Calculated properties

Compound & Symmetry & Method & Remark & K₂MnCl₆–K₂MnI₆ mixing energy (Fm3̄m endmembers as reference) [meV atom⁻¹] \\
\hline
K₂MnI₅Cl & I4mm & N12 & doubtful: the cell and its end members may not have kept one structure & 5.216 \\